First-principles data

transition state of the gas-phase protolysis Rh(CH2CHCHCH2)Cp + HCl → Rh(CH2CHCHCH2)Cl + CpH, singlet path by ωB97X-D3(BJ) => length of the developing hydrogen–carbon bond 1.82 Å, Mayer bond order (MBO) of the H–C bond being formed 0.14